Computed values

| Compound | Case | Theory | Remark | ⁶⁷Zn quadrupole coupling constant (C_Q) [MHz] | Electric-field-gradient (EFG) asymmetry η |
|---|---|---|---|---|---|
| a-InGaZnO4 at a low density of 4.75 g/cm³ | Zn atom (bonded to 4 O; 2.98 Å from the defect) at an O vacancy holding two H (charge +2; as one H on metal and a hydroxyl; the missing O was bonded to 2 In and 1 Zn; nearest metals In at 2.0 Å, Zn at 2.5 Å, Zn at 2.8 Å, Zn at 3.7 Å and Ga at 4.0 Å) | DFT (r2SCAN) | such values missed their lab check; a learned potential made the glass; includes a lasting rearrangement of the glass | 20.0 | 0.42 |